{"formula": "CaLaScO4 (calcium lanthanum scandium oxide)", "sg": "I4mm", "xc": "DFT-r2SCAN", "remark": "doubtful", "mh* (harmonic average over directions) [m_e]": 1.345}
{"formula": "berndtite (SnS2)", "sg": "P-3m1", "case": "biaxially strained by -0.8% in the (0001) plane", "xc": "PBE+D3(BJ)", "mh* (harmonic average over directions) [m_e]": 0.904, "ΔE vs. the undeformed cell [meV atom⁻¹]": 1.348, "avg. in-plane stress (+ = tension) [GPa]": -1.212}
{"formula": "InGa2AlO6", "sg": "R3", "case": "+3% uniaxial strain along [0001], other dimensions held", "xc": "DFT-PBEsol", "remark": "doubtful", "mh* (harmonic average over directions) [m_e]": 1.552}
{"formula": "Y2Ge2O5", "sg": "P-3m1", "xc": "DFT-PBE", "mh* (harmonic average over directions) [m_e]": 1.542}
{"formula": "ordered Hf0.25Ti0.75O2", "sg": "Cmmm", "case": "biaxially strained by +0.75% in the (010) plane", "xc": "DFT-PBE", "mh* (harmonic average over directions) [m_e]": 2.460, "ΔE vs. the undeformed cell [meV atom⁻¹]": 2.234, "avg. in-plane stress (+ = tension) [GPa]": 4.202}
{"formula": "Sr2Bi2O4BrCl", "sg": "Amm2", "case": "-1.5% biaxial strain in the (001) plane", "xc": "DFT-PBEsol", "mh* (harmonic average over directions) [m_e]": 2.586}
{"formula": "CuAlTi2O6 (copper aluminum titanium oxide)", "sg": "R3", "xc": "DFT-r2SCAN", "remark": "doubtful", "mh* (harmonic average over directions) [m_e]": 5.115}
{"formula": "HInO2", "sg": "Pmn2_1", "xc": "DFT-PBEsol", "mh* (harmonic average over directions) [m_e]": 0.981}
{"formula": "LuAlO3", "sg": "C2/m", "case": "at 6 GPa", "xc": "DFT-PBE", "remark": "doubtful", "mh* (harmonic average over directions) [m_e]": 1.281}
{"formula": "AlScInN3 (aluminum scandium indium nitride)", "sg": "C2/m", "case": "C2 ordering, 57% unlike pairs", "xc": "DFT-PBEsol", "mh* (harmonic average over directions) [m_e]": 0.559, "ΔE relative to the Imm2 configuration [meV atom⁻¹]": -14.13}
{"formula": "RbAlPBr", "sg": "Cc", "xc": "vdW-DF-C09", "mh* (harmonic average over directions) [m_e]": 1.718}
{"formula": "Ba2ZnBiSb (barium zinc bismuth antimonide)", "sg": "Ima2", "case": "ε_biax = +2.4% in the (100) plane, all other strains zero", "xc": "DFT-PBE", "mh* (harmonic average over directions) [m_e]": 0.187, "ΔE vs. the undeformed cell [meV atom⁻¹]": 9.005, "avg. in-plane stress (+ = tension) [GPa]": 1.518}